Relaxed structures from a DFT study of interstitial Au at the 1/2⟨110⟩ edge dislocation in Au (Fm-3m)

They can include metastable forms and reference structures, such as a clean host or a free molecule. Learned potentials proposed many of the starting structures, and made any amorphous part.

The host alone in the perfect supercell (Au288), relaxed in PBEsol:
288
Lattice="23.0967 0 0 11.5484 21.2157 0 0 0 10.0012" pbc="T T T"
Au 0 0 0
Au 2.887 0 0
Au 5.774 0 0
Au 8.661 0 0
Au 11.548 0 0
Au 14.436 0 0
Au 17.323 0 0
Au 20.21 0 0
Au 5.774 7.072 0
Au 8.661 7.072 0
Au 11.548 7.072 0
Au 14.436 7.072 0
Au 17.323 7.072 0
Au 20.21 7.072 0
Au 23.097 7.072 0
Au 25.984 7.072 0
Au 8.661 14.144 0
Au 11.548 14.144 0
Au 14.436 14.144 0
Au 17.323 14.144 0
Au 20.21 14.144 0
Au 23.097 14.144 0
Au 25.984 14.144 0
Au 28.871 14.144 0
Au 1.444 2.357 0.833
Au 4.331 2.357 0.833
Au 7.218 2.357 0.833
Au 10.105 2.357 0.833
Au 12.992 2.357 0.833
Au 15.879 2.357 0.833
Au 18.766 2.357 0.833
Au 21.653 2.357 0.833
Au 7.218 9.429 0.833
Au 10.105 9.429 0.833
Au 12.992 9.429 0.833
Au 15.879 9.429 0.833
Au 18.766 9.429 0.833
Au 21.653 9.429 0.833
Au 24.54 9.429 0.833
Au 27.427 9.429 0.833
Au 10.105 16.501 0.833
Au 12.992 16.501 0.833
Au 15.879 16.501 0.833
Au 18.766 16.501 0.833
Au 21.653 16.501 0.833
Au 24.54 16.501 0.833
Au 27.427 16.501 0.833
Au 30.314 16.501 0.833
Au 2.887 4.715 1.667
Au 5.774 4.715 1.667
Au 8.661 4.715 1.667
Au 11.548 4.715 1.667
Au 14.436 4.715 1.667
Au 17.323 4.715 1.667
Au 20.21 4.715 1.667
Au 23.097 4.715 1.667
Au 8.661 11.787 1.667
Au 11.548 11.787 1.667
Au 14.436 11.787 1.667
Au 17.323 11.787 1.667
Au 20.21 11.787 1.667
Au 23.097 11.787 1.667
Au 25.984 11.787 1.667
Au 28.871 11.787 1.667
Au 11.548 18.858 1.667
Au 14.436 18.858 1.667
Au 17.323 18.858 1.667
Au 20.21 18.858 1.667
Au 23.097 18.858 1.667
Au 25.984 18.858 1.667
Au 28.871 18.858 1.667
Au 31.758 18.858 1.667
Au 1.444 0 2.5
Au 4.331 0 2.5
Au 7.218 0 2.5
Au 10.105 0 2.5
Au 12.992 0 2.5
Au 15.879 0 2.5
Au 18.766 0 2.5
Au 21.653 0 2.5
Au 4.331 7.072 2.5
Au 7.218 7.072 2.5
Au 10.105 7.072 2.5
Au 12.992 7.072 2.5
Au 15.879 7.072 2.5
Au 18.766 7.072 2.5
Au 21.653 7.072 2.5
Au 24.54 7.072 2.5
Au 10.105 14.144 2.5
Au 12.992 14.144 2.5
Au 15.879 14.144 2.5
Au 18.766 14.144 2.5
Au 21.653 14.144 2.5
Au 24.54 14.144 2.5
Au 27.427 14.144 2.5
Au 30.314 14.144 2.5
Au 2.887 2.357 3.334
Au 5.774 2.357 3.334
Au 8.661 2.357 3.334
Au 11.548 2.357 3.334
Au 14.436 2.357 3.334
Au 17.323 2.357 3.334
Au 20.21 2.357 3.334
Au 23.097 2.357 3.334
Au 5.774 9.429 3.334
Au 8.661 9.429 3.334
Au 11.548 9.429 3.334
Au 14.436 9.429 3.334
Au 17.323 9.429 3.334
Au 20.21 9.429 3.334
Au 23.097 9.429 3.334
Au 25.984 9.429 3.334
Au 11.548 16.501 3.334
Au 14.436 16.501 3.334
Au 17.323 16.501 3.334
Au 20.21 16.501 3.334
Au 23.097 16.501 3.334
Au 25.984 16.501 3.334
Au 28.871 16.501 3.334
Au 31.758 16.501 3.334
Au 4.331 4.715 4.167
Au 7.218 4.715 4.167
Au 10.105 4.715 4.167
Au 12.992 4.715 4.167
Au 15.879 4.715 4.167
Au 18.766 4.715 4.167
Au 21.653 4.715 4.167
Au 24.54 4.715 4.167
Au 7.218 11.787 4.167
Au 10.105 11.787 4.167
Au 12.992 11.787 4.167
Au 15.879 11.787 4.167
Au 18.766 11.787 4.167
Au 21.653 11.787 4.167
Au 24.54 11.787 4.167
Au 27.427 11.787 4.167
Au 12.992 18.858 4.167
Au 15.879 18.858 4.167
Au 18.766 18.858 4.167
Au 21.653 18.858 4.167
Au 24.54 18.858 4.167
Au 27.427 18.858 4.167
Au 30.315 18.858 4.167
Au 33.202 18.858 4.167
Au 0 0 5.001
Au 2.887 0 5.001
Au 5.774 0 5.001
Au 8.661 0 5.001
Au 11.548 0 5.001
Au 14.436 0 5.001
Au 17.323 0 5.001
Au 20.21 0 5.001
Au 5.774 7.072 5.001
Au 8.661 7.072 5.001
Au 11.548 7.072 5.001
Au 14.436 7.072 5.001
Au 17.323 7.072 5.001
Au 20.21 7.072 5.001
Au 23.097 7.072 5.001
Au 25.984 7.072 5.001
Au 8.661 14.144 5.001
Au 11.548 14.144 5.001
Au 14.436 14.144 5.001
Au 17.323 14.144 5.001
Au 20.21 14.144 5.001
Au 23.097 14.144 5.001
Au 25.984 14.144 5.001
Au 28.871 14.144 5.001
Au 1.444 2.357 5.834
Au 4.331 2.357 5.834
Au 7.218 2.357 5.834
Au 10.105 2.357 5.834
Au 12.992 2.357 5.834
Au 15.879 2.357 5.834
Au 18.766 2.357 5.834
Au 21.653 2.357 5.834
Au 7.218 9.429 5.834
Au 10.105 9.429 5.834
Au 12.992 9.429 5.834
Au 15.879 9.429 5.834
Au 18.766 9.429 5.834
Au 21.653 9.429 5.834
Au 24.54 9.429 5.834
Au 27.427 9.429 5.834
Au 10.105 16.501 5.834
Au 12.992 16.501 5.834
Au 15.879 16.501 5.834
Au 18.766 16.501 5.834
Au 21.653 16.501 5.834
Au 24.54 16.501 5.834
Au 27.427 16.501 5.834
Au 30.314 16.501 5.834
Au 2.887 4.715 6.668
Au 5.774 4.715 6.668
Au 8.661 4.715 6.668
Au 11.548 4.715 6.668
Au 14.436 4.715 6.668
Au 17.323 4.715 6.668
Au 20.21 4.715 6.668
Au 23.097 4.715 6.668
Au 8.661 11.787 6.668
Au 11.548 11.787 6.668
Au 14.436 11.787 6.668
Au 17.323 11.787 6.668
Au 20.21 11.787 6.668
Au 23.097 11.787 6.668
Au 25.984 11.787 6.668
Au 28.871 11.787 6.668
Au 11.548 18.858 6.668
Au 14.436 18.858 6.668
Au 17.323 18.858 6.668
Au 20.21 18.858 6.668
Au 23.097 18.858 6.668
Au 25.984 18.858 6.668
Au 28.871 18.858 6.668
Au 31.758 18.858 6.668
Au 1.444 0 7.501
Au 4.331 0 7.501
Au 7.218 0 7.501
Au 10.105 0 7.501
Au 12.992 0 7.501
Au 15.879 0 7.501
Au 18.766 0 7.501
Au 21.653 0 7.501
Au 4.331 7.072 7.501
Au 7.218 7.072 7.501
Au 10.105 7.072 7.501
Au 12.992 7.072 7.501
Au 15.879 7.072 7.501
Au 18.766 7.072 7.501
Au 21.653 7.072 7.501
Au 24.54 7.072 7.501
Au 10.105 14.144 7.501
Au 12.992 14.144 7.501
Au 15.879 14.144 7.501
Au 18.766 14.144 7.501
Au 21.653 14.144 7.501
Au 24.54 14.144 7.501
Au 27.427 14.144 7.501
Au 30.314 14.144 7.501
Au 2.887 2.357 8.334
Au 5.774 2.357 8.334
Au 8.661 2.357 8.334
Au 11.548 2.357 8.334
Au 14.436 2.357 8.334
Au 17.323 2.357 8.334
Au 20.21 2.357 8.334
Au 23.097 2.357 8.334
Au 5.774 9.429 8.334
Au 8.661 9.429 8.334
Au 11.548 9.429 8.334
Au 14.436 9.429 8.334
Au 17.323 9.429 8.334
Au 20.21 9.429 8.334
Au 23.097 9.429 8.334
Au 25.984 9.429 8.334
Au 11.548 16.501 8.334
Au 14.436 16.501 8.334
Au 17.323 16.501 8.334
Au 20.21 16.501 8.334
Au 23.097 16.501 8.334
Au 25.984 16.501 8.334
Au 28.871 16.501 8.334
Au 31.758 16.501 8.334
Au 4.331 4.715 9.168
Au 7.218 4.715 9.168
Au 10.105 4.715 9.168
Au 12.992 4.715 9.168
Au 15.879 4.715 9.168
Au 18.766 4.715 9.168
Au 21.653 4.715 9.168
Au 24.54 4.715 9.168
Au 7.218 11.787 9.168
Au 10.105 11.787 9.168
Au 12.992 11.787 9.168
Au 15.879 11.787 9.168
Au 18.766 11.787 9.168
Au 21.653 11.787 9.168
Au 24.54 11.787 9.168
Au 27.427 11.787 9.168
Au 12.992 18.858 9.168
Au 15.879 18.858 9.168
Au 18.766 18.858 9.168
Au 21.653 18.858 9.168
Au 24.54 18.858 9.168
Au 27.427 18.858 9.168
Au 30.315 18.858 9.168
Au 33.202 18.858 9.168

The defect in the perfect supercell (Au289), relaxed in PBEsol with the first 48 atoms held:
289
Lattice="23.0967 0 0 11.5484 21.2157 0 0 0 10.0012" pbc="T T T"
Au 5.774 7.072 0
Au 8.661 7.072 0
Au 11.548 7.072 0
Au 14.436 7.072 0
Au 10.105 2.357 0.833
Au 18.766 9.429 0.833
Au 21.653 9.429 0.833
Au 24.54 9.429 0.833
Au 21.653 16.501 0.833
Au 8.661 4.715 1.667
Au 11.548 4.715 1.667
Au 20.21 11.787 1.667
Au 23.097 11.787 1.667
Au 10.105 0 2.5
Au 7.218 7.072 2.5
Au 10.105 7.072 2.5
Au 12.992 7.072 2.5
Au 21.653 14.144 2.5
Au 17.323 9.429 3.334
Au 20.21 9.429 3.334
Au 23.097 9.429 3.334
Au 25.984 9.429 3.334
Au 10.105 4.715 4.167
Au 21.653 11.787 4.167
Au 5.774 7.072 5.001
Au 8.661 7.072 5.001
Au 11.548 7.072 5.001
Au 14.436 7.072 5.001
Au 10.105 2.357 5.834
Au 18.766 9.429 5.834
Au 21.653 9.429 5.834
Au 24.54 9.429 5.834
Au 21.653 16.501 5.834
Au 8.661 4.715 6.668
Au 11.548 4.715 6.668
Au 20.21 11.787 6.668
Au 23.097 11.787 6.668
Au 10.105 0 7.501
Au 7.218 7.072 7.501
Au 10.105 7.072 7.501
Au 12.992 7.072 7.501
Au 21.653 14.144 7.501
Au 17.323 9.429 8.334
Au 20.21 9.429 8.334
Au 23.097 9.429 8.334
Au 25.984 9.429 8.334
Au 10.105 4.715 9.168
Au 21.653 11.787 9.168
Au 8.667 -0.001 -0.001
Au 17.296 7.09 0.002
Au 26.01 7.089 0.004
Au 17.336 14.149 0.006
Au 20.215 14.143 0.002
Au 23.092 14.143 0.001
Au 25.969 14.149 0.002
Au 14.454 14.158 0.029
Au 28.849 14.156 0.024
Au 0.087 0.135 0.079
Au 20.122 0.133 0.079
Au 1.54 2.416 0.829
Au 4.37 2.351 0.832
Au 7.232 2.353 0.833
Au 12.978 2.354 0.829
Au 15.841 2.352 0.826
Au 18.671 2.418 0.825
Au 21.654 2.423 0.784
Au 7.188 9.405 0.842
Au 13.021 9.404 0.843
Au 15.886 9.444 0.84
Au 27.421 9.445 0.838
Au 15.88 16.498 0.836
Au 18.775 16.499 0.837
Au 24.531 16.5 0.831
Au 27.425 16.5 0.831
Au 30.401 16.499 0.846
Au 10.104 9.396 0.857
Au 12.901 16.503 0.851
Au 10.104 15.786 1.349
Au 20.178 4.749 1.593
Au 23.13 4.747 1.595
Au 14.466 18.844 1.631
Au 28.842 18.844 1.625
Au 2.93 4.739 1.676
Au 5.792 4.716 1.668
Au 14.418 4.717 1.666
Au 17.28 4.741 1.673
Au 8.621 11.695 1.678
Au 11.587 11.694 1.678
Au 14.448 11.799 1.686
Au 17.334 11.789 1.669
Au 25.972 11.789 1.667
Au 28.856 11.799 1.684
Au 17.339 18.85 1.664
Au 20.215 18.856 1.667
Au 23.091 18.857 1.664
Au 25.967 18.853 1.657
Au 11.633 18.943 1.796
Au 31.673 18.94 1.793
Au 21.653 7.154 2.41
Au 1.563 0.038 2.497
Au 12.975 -0.001 2.496
Au 18.648 0.04 2.494
Au 21.653 0.041 2.462
Au 4.345 7.086 2.503
Au 15.866 7.085 2.504
Au 18.757 7.081 2.486
Au 24.55 7.079 2.487
Au 12.952 14.14 2.525
Au 15.889 14.139 2.501
Au 18.775 14.141 2.503
Au 24.53 14.142 2.499
Au 27.416 14.14 2.498
Au 30.352 14.14 2.521
Au 15.927 21.211 2.501
Au 18.783 21.212 2.501
Au 27.381 21.213 2.493
Au 10.106 13.706 2.838
Au 20.164 2.38 3.219
Au 23.143 2.379 3.221
Au 5.798 2.36 3.338
Au 8.668 2.359 3.334
Au 11.542 2.36 3.333
Au 14.414 2.362 3.333
Au 17.279 2.381 3.349
Au 5.769 9.438 3.344
Au 14.44 9.437 3.345
Au 14.472 16.483 3.307
Au 17.341 16.495 3.333
Au 20.216 16.499 3.334
Au 23.09 16.5 3.332
Au 25.964 16.497 3.326
Au 28.834 16.485 3.302
Au 2.932 2.379 3.353
Au 8.643 9.39 3.351
Au 11.566 9.388 3.352
Au 11.612 16.52 3.474
Au 31.692 16.519 3.472
Au 21.653 4.938 3.971
Au 18.771 4.722 4.143
Au 24.537 4.72 4.145
Au 4.349 4.722 4.169
Au 7.228 4.719 4.169
Au 12.982 4.72 4.167
Au 15.862 4.723 4.169
Au 7.221 11.781 4.189
Au 12.987 11.779 4.191
Au 15.896 11.778 4.166
Au 18.776 11.782 4.167
Au 24.53 11.782 4.166
Au 27.409 11.779 4.165
Au 13.12 18.856 4.169
Au 15.929 18.858 4.172
Au 18.784 18.857 4.17
Au 21.653 18.858 4.167
Au 24.523 18.86 4.164
Au 27.377 18.859 4.162
Au 30.187 18.86 4.165
Au 33.202 18.858 4.167
Au 10.106 11.563 4.362
Au 11.614 21.197 4.862
Au 31.694 21.197 4.86
Au 2.924 0.016 5.033
Au 5.795 0.004 5.008
Au 8.668 0.002 5.002
Au 11.543 0.002 5
Au 14.417 0.006 5.001
Au 17.286 0.018 5.027
Au 17.318 7.063 4.989
Au 20.192 7.112 4.983
Au 23.116 7.111 4.983
Au 25.99 7.063 4.99
Au 14.479 14.12 4.985
Au 17.344 14.139 5.001
Au 20.216 14.142 5.002
Au 23.09 14.142 5
Au 25.961 14.141 4.997
Au 28.826 14.122 4.981
Au 8.615 14.121 5.112
Au 11.594 14.12 5.115
Au 21.652 2.795 5.495
Au 1.406 2.361 5.813
Au 4.342 2.361 5.837
Au 7.228 2.359 5.835
Au 12.982 2.36 5.831
Au 15.869 2.362 5.834
Au 18.806 2.361 5.809
Au 7.208 9.422 5.847
Au 13.001 9.42 5.848
Au 15.893 9.416 5.831
Au 27.414 9.415 5.832
Au 13.11 16.46 5.841
Au 15.925 16.504 5.842
Au 18.782 16.502 5.838
Au 24.523 16.505 5.833
Au 27.38 16.505 5.833
Au 30.196 16.463 5.837
Au 10.105 9.348 5.924
Au 10.105 16.46 5.872
Au 11.633 18.777 6.541
Au 31.674 18.773 6.538
Au 17.31 4.702 6.648
Au 2.902 4.702 6.65
Au 5.786 4.712 6.667
Au 14.424 4.712 6.665
Au 20.171 4.807 6.656
Au 23.137 4.806 6.656
Au 8.628 11.754 6.739
Au 11.58 11.752 6.741
Au 14.478 11.76 6.661
Au 17.34 11.784 6.669
Au 25.966 11.785 6.666
Au 28.828 11.762 6.658
Au 14.464 18.872 6.71
Au 17.34 18.864 6.678
Au 20.216 18.86 6.67
Au 23.091 18.861 6.667
Au 25.968 18.866 6.67
Au 28.84 18.872 6.703
Au 21.654 0.716 6.984
Au 1.356 0.002 7.488
Au 4.333 0.001 7.503
Au 7.227 0.001 7.503
Au 12.983 0.002 7.497
Au 15.878 0.003 7.498
Au 18.857 -0.002 7.483
Au 4.337 7.056 7.496
Au 15.873 7.057 7.494
Au 18.737 7.097 7.491
Au 21.654 7.104 7.477
Au 24.57 7.096 7.492
Au 10.104 14.078 7.55
Au 13.086 14.083 7.509
Au 15.917 14.149 7.509
Au 18.78 14.147 7.505
Au 24.526 14.148 7.502
Au 30.219 14.085 7.505
Au 27.388 14.15 7.503
Au 2.909 2.345 8.31
Au 17.304 2.343 8.305
Au 5.789 2.352 8.332
Au 8.667 2.358 8.334
Au 11.543 2.359 8.332
Au 14.422 2.352 8.328
Au 5.748 9.412 8.331
Au 14.462 9.411 8.332
Au 11.636 16.368 8.255
Au 31.671 16.366 8.255
Au 17.337 16.508 8.344
Au 20.215 16.502 8.338
Au 23.091 16.502 8.335
Au 25.969 16.509 8.338
Au 20.142 2.491 8.359
Au 23.166 2.491 8.36
Au 8.641 9.41 8.37
Au 11.568 9.409 8.371
Au 14.459 16.517 8.374
Au 28.845 16.515 8.368
Au 33.2 19.881 8.443
Au 21.654 4.775 9.127
Au 4.358 4.705 9.165
Au 7.228 4.715 9.168
Au 12.982 4.714 9.167
Au 15.854 4.706 9.161
Au 18.703 4.766 9.157
Au 24.605 4.764 9.159
Au 7.153 11.737 9.176
Au 10.104 11.726 9.208
Au 13.055 11.735 9.178
Au 15.905 11.795 9.174
Au 18.776 11.787 9.169
Au 24.53 11.787 9.168
Au 27.401 11.795 9.171
Au 12.872 18.861 9.171
Au 15.877 18.858 9.171
Au 18.775 18.858 9.171
Au 21.653 18.858 9.168
Au 24.532 18.859 9.164
Au 27.43 18.859 9.164
Au 30.434 18.855 9.164
Au 10.106 17.837 9.892
Au 11.543 0 9.997
Au 20.191 7.092 9.964
Au 23.117 7.091 9.966
Au 8.592 14.01 9.976
Au 11.616 14.01 9.976
Au 14.462 21.202 9.968
Au 17.337 21.208 9.997
Au 25.969 21.209 9.991
Au 28.847 21.2 9.961

The defect in the perfect supercell (Au289), relaxed in PBEsol with the first 42 atoms held:
289
Lattice="23.0967 0 0 11.5484 21.2157 0 0 0 10.0012" pbc="T T T"
Au 5.774 7.072 0
Au 8.661 7.072 0
Au 11.548 7.072 0
Au 14.436 7.072 0
Au 10.105 2.357 0.833
Au 18.766 9.429 0.833
Au 21.653 9.429 0.833
Au 24.54 9.429 0.833
Au 8.661 4.715 1.667
Au 11.548 4.715 1.667
Au 20.21 11.787 1.667
Au 23.097 11.787 1.667
Au 10.105 0 2.5
Au 7.218 7.072 2.5
Au 12.992 7.072 2.5
Au 21.653 14.144 2.5
Au 20.21 9.429 3.334
Au 23.097 9.429 3.334
Au 25.984 9.429 3.334
Au 10.105 4.715 4.167
Au 21.653 11.787 4.167
Au 5.774 7.072 5.001
Au 8.661 7.072 5.001
Au 11.548 7.072 5.001
Au 14.436 7.072 5.001
Au 10.105 2.357 5.834
Au 18.766 9.429 5.834
Au 21.653 9.429 5.834
Au 24.54 9.429 5.834
Au 8.661 4.715 6.668
Au 11.548 4.715 6.668
Au 20.21 11.787 6.668
Au 23.097 11.787 6.668
Au 10.105 0 7.501
Au 7.218 7.072 7.501
Au 12.992 7.072 7.501
Au 21.653 14.144 7.501
Au 20.21 9.429 8.334
Au 23.097 9.429 8.334
Au 25.984 9.429 8.334
Au 10.105 4.715 9.168
Au 21.653 11.787 9.168
Au 8.641 14.076 0.049
Au 23.094 14.139 0.008
Au 25.973 14.131 0.02
Au 28.852 14.111 0.042
Au 23.073 21.209 0.008
Au 25.906 21.189 0.036
Au 11.514 14.037 0.071
Au 28.712 21.169 0.077
Au 19.725 0.768 0.301
Au 12.931 16.523 0.702
Au 1.527 2.431 0.8
Au 4.38 2.393 0.815
Au 7.24 2.372 0.823
Au 21.748 2.487 0.805
Au 7.213 9.418 0.849
Au 27.425 9.43 0.838
Au 15.867 9.49 0.819
Au 15.881 16.526 0.764
Au 18.779 16.511 0.808
Au 21.658 16.499 0.834
Au 12.946 2.349 0.852
Au 15.761 2.35 0.891
Au 10.103 9.409 0.858
Au 12.992 9.417 0.861
Au 30.278 16.45 0.902
Au 24.533 16.493 0.854
Au 27.406 16.48 0.883
Au 18.442 2.855 1.033
Au 10.03 16.389 0.952
Au 11.475 18.87 1.507
Au 23.154 4.776 1.644
Au 17.326 11.814 1.625
Au 14.44 18.883 1.582
Au 17.339 18.873 1.633
Au 2.927 4.75 1.655
Au 5.794 4.729 1.662
Au 14.379 4.724 1.691
Au 20.253 4.811 1.659
Au 8.657 11.762 1.706
Au 11.543 11.756 1.726
Au 14.422 11.838 1.652
Au 25.979 11.783 1.676
Au 28.865 11.776 1.69
Au 25.96 18.849 1.716
Au 28.821 18.833 1.749
Au 20.218 18.863 1.657
Au 23.092 18.855 1.682
Au 17.14 5 1.774
Au 31.658 18.767 1.822
Au 1.452 0.024 2.415
Au 15.882 14.178 2.415
Au 33.147 21.209 2.373
Au 4.349 0.016 2.466
Au 7.23 0.009 2.486
Au 12.97 -0.001 2.539
Au 4.343 7.084 2.5
Au 10.106 7.062 2.503
Au 18.782 7.123 2.502
Au 21.682 7.103 2.489
Au 24.564 7.094 2.494
Au 15.808 7.228 2.535
Au 24.537 14.141 2.511
Au 27.422 14.137 2.528
Au 12.977 14.185 2.482
Au 18.772 14.153 2.466
Au 10.098 14.1 2.599
Au 30.311 14.125 2.551
Au 27.377 21.209 2.579
Au 30.217 21.157 2.658
Au 14.436 16.537 3.202
Au 20.18 2.335 3.257
Au 2.906 2.372 3.304
Au 5.79 2.367 3.321
Au 8.666 2.361 3.331
Au 23.107 2.377 3.262
Au 5.77 9.428 3.34
Au 8.655 9.419 3.347
Au 17.336 9.472 3.319
Au 11.539 16.527 3.316
Au 17.331 16.512 3.275
Au 20.217 16.503 3.315
Au 23.099 16.499 3.34
Au 11.536 2.361 3.352
Au 14.398 2.359 3.389
Au 11.539 9.424 3.355
Au 14.407 9.509 3.351
Au 25.981 16.498 3.364
Au 28.871 16.49 3.395
Au 17.25 2.327 3.453
Au 31.756 16.454 3.47
Au 12.991 18.898 4.01
Au 18.76 4.679 4.128
Au 21.662 4.726 4.116
Au 24.555 4.724 4.143
Au 15.914 11.818 4.107
Au 18.787 11.794 4.147
Au 15.884 18.868 4.096
Au 18.775 18.861 4.136
Au 4.345 4.721 4.157
Au 7.227 4.721 4.167
Au 12.977 4.72 4.191
Au 15.839 4.701 4.229
Au 7.205 11.774 4.189
Au 10.096 11.771 4.213
Au 12.99 11.829 4.195
Au 24.532 11.78 4.167
Au 27.414 11.779 4.175
Au 21.657 18.859 4.164
Au 24.538 18.858 4.194
Au 27.427 18.852 4.234
Au 33.201 18.861 4.164
Au 30.317 18.816 4.323
Au 2.891 0.009 4.932
Au 23.099 0.043 4.854
Au 14.499 14.174 4.892
Au 17.36 14.152 4.945
Au 5.782 0.004 4.965
Au 8.666 0.002 4.989
Au 11.545 0.001 5.016
Au 17.346 7.019 4.971
Au 20.218 7.075 4.975
Au 23.105 7.078 4.987
Au 25.989 7.072 4.994
Au 20.225 14.144 4.983
Au 23.096 14.139 5.001
Au 25.971 14.134 5.01
Au 28.855 14.128 5.027
Au 31.766 21.194 5.015
Au 8.652 14.121 5.067
Au 11.57 14.168 5.061
Au 25.98 21.212 5.057
Au 28.872 21.181 5.14
Au 21.66 2.398 5.722
Au 13.084 16.549 5.682
Au 18.78 2.321 5.85
Au 1.448 2.371 5.777
Au 4.338 2.363 5.802
Au 7.223 2.361 5.82
Au 15.945 9.323 5.789
Au 7.198 9.408 5.84
Au 10.081 9.395 5.846
Au 12.98 9.39 5.829
Au 27.416 9.417 5.834
Au 15.93 16.511 5.752
Au 18.792 16.505 5.794
Au 21.661 16.499 5.824
Au 24.533 16.493 5.843
Au 15.877 2.332 5.925
Au 12.988 2.355 5.867
Au 10.153 16.509 5.945
Au 27.413 16.486 5.863
Au 30.308 16.476 5.914
Au 11.653 18.936 6.506
Au 2.894 4.722 6.641
Au 20.215 4.745 6.596
Au 23.102 4.734 6.625
Au 14.587 11.557 6.567
Au 17.372 11.786 6.637
Au 14.491 18.878 6.579
Au 17.352 18.868 6.613
Au 20.222 18.861 6.647
Au 5.78 4.717 6.657
Au 14.433 4.703 6.704
Au 17.336 4.673 6.673
Au 8.614 11.725 6.688
Au 11.516 11.696 6.67
Au 25.966 11.772 6.67
Au 28.836 11.751 6.677
Au 25.972 18.846 6.696
Au 23.093 18.854 6.671
Au 28.869 18.835 6.751
Au 31.831 18.849 6.822
Au 13.27 13.716 7.325
Au 1.489 0.041 7.424
Au 4.358 0.018 7.445
Au 21.741 0.103 7.367
Au 15.982 14.15 7.439
Au 7.231 0.007 7.474
Au 15.892 7.03 7.497
Au 4.332 7.07 7.495
Au 10.104 7.054 7.504
Au 18.766 7.089 7.463
Au 21.656 7.087 7.475
Au 24.545 7.082 7.484
Au 10.031 14.013 7.521
Au 24.521 14.129 7.508
Au 27.383 14.106 7.515
Au 30.241 14.067 7.529
Au 18.806 14.153 7.48
Au 24.531 21.209 7.521
Au 27.427 21.196 7.57
Au 30.384 21.195 7.644
Au 11.984 15.817 8.062
Au 20.256 2.463 8.247
Au 2.909 2.385 8.287
Au 5.788 2.369 8.31
Au 8.666 2.362 8.325
Au 11.544 2.359 8.338
Au 23.123 2.417 8.277
Au 5.766 9.415 8.344
Au 11.546 9.394 8.349
Au 14.449 9.382 8.341
Au 17.321 9.446 8.319
Au 14.587 16.536 8.254
Au 17.397 16.526 8.292
Au 20.235 16.506 8.321
Au 23.088 16.49 8.338
Au 14.435 2.345 8.374
Au 17.363 2.337 8.422
Au 8.654 9.402 8.352
Au 28.78 16.43 8.371
Au 31.63 16.363 8.382
Au 25.939 16.47 8.352
Au 10.712 17.879 8.805
Au 4.343 4.726 9.149
Au 24.558 4.747 9.132
Au 18.774 4.801 9.12
Au 21.664 4.771 9.13
Au 15.869 11.809 9.127
Au 13.162 18.942 9.087
Au 15.975 18.904 9.12
Au 18.807 18.875 9.144
Au 7.224 4.721 9.161
Au 12.992 4.712 9.172
Au 15.892 4.702 9.203
Au 7.202 11.749 9.199
Au 10.097 11.726 9.2
Au 12.989 11.706 9.2
Au 18.768 11.791 9.162
Au 24.534 11.78 9.174
Au 27.416 11.773 9.183
Au 24.502 18.839 9.184
Au 27.333 18.808 9.209
Au 30.151 18.756 9.241
Au 21.655 18.856 9.166
Au 32.543 19.929 9.555
Au 0.146 0.126 9.942
Au 14.403 14.168 9.921
Au 5.823 0.029 9.977
Au 8.672 0.009 9.993
Au 2.985 0.065 9.958
Au 17.309 7.135 9.974
Au 20.211 7.104 9.981
Au 23.107 7.094 9.98
Au 25.992 7.084 9.99
Au 20.215 14.144 9.995
Au 17.324 14.164 9.959
